{"formula": "Ni3Pt4Sb", "sg": "I4/mmm", "xc": "r2SCAN + SOC", "magnetic anisotropy constant [MJ/m³]": -6.48, "magnetic anisotropy energy [meV per magnetic atom]": -1.5}
{"formula": "Mo7Mn", "sg": "R-3m", "xc": "r2SCAN + SOC", "magnetic anisotropy constant [MJ/m³]": -0.59, "magnetic anisotropy energy [meV per magnetic atom]": -0.45}
{"formula": "MnAsSe", "sg": "Pmn21", "xc": "r2SCAN + SOC", "magnetic anisotropy constant [MJ/m³]": 0.051, "magnetic anisotropy energy [meV per magnetic atom]": 0.020}
{"formula": "Ti3Fe8In", "sg": "R3m", "xc": "r2SCAN + SOC", "magnetic anisotropy constant [MJ/m³]": -0.16, "magnetic anisotropy energy [meV per magnetic atom]": -0.018}
{"formula": "La2FeCoSi2", "sg": "P-4m2", "xc": "r2SCAN + SOC", "magnetic anisotropy constant [MJ/m³]": 0.63, "magnetic anisotropy energy [meV per magnetic atom]": 0.24}
{"formula": "Fe2Ni3Pt", "sg": "C2/m", "xc": "r2SCAN + SOC", "magnetic anisotropy constant [MJ/m³]": 0.20, "magnetic anisotropy energy [meV per magnetic atom]": 0.017, "magnetic anisotropy field [T]": 0.35, "magnetic hardness parameter": 0.35, "bound on the energy product [kJ/m³]": 293}
{"formula": "Hf6CrAl2", "sg": "P-62m", "xc": "r2SCAN + SOC", "magnetic anisotropy constant [MJ/m³]": 1.14, "magnetic anisotropy energy [meV per magnetic atom]": 1.3}
{"formula": "MnFe2", "sg": "I41/amd", "xc": "r2SCAN + SOC", "magnetic anisotropy constant [MJ/m³]": -2.42, "magnetic anisotropy energy [meV per magnetic atom]": -0.19}
{"formula": "Fe3Co3Ga2", "sg": "Pmmm", "xc": "r2SCAN + SOC", "magnetic anisotropy constant [MJ/m³]": 0.58, "magnetic anisotropy energy [meV per magnetic atom]": 0.057, "magnetic anisotropy field [T]": 0.98, "magnetic hardness parameter": 0.57, "bound on the energy product [kJ/m³]": 449}
{"formula": "FeRh5Pt2", "sg": "I4/mmm", "xc": "r2SCAN + SOC", "magnetic anisotropy constant [MJ/m³]": 1.34, "magnetic anisotropy energy [meV per magnetic atom]": 0.94}
{"formula": "Fe2MnGa", "sg": "I4/mmm", "xc": "r2SCAN + SOC", "magnetic anisotropy constant [MJ/m³]": -2.18, "magnetic anisotropy energy [meV per magnetic atom]": -0.23}
{"formula": "Mn6Ge2CN", "sg": "P-4m2", "xc": "r2SCAN + SOC", "magnetic anisotropy constant [MJ/m³]": 0.14, "magnetic anisotropy energy [meV per magnetic atom]": 0.019}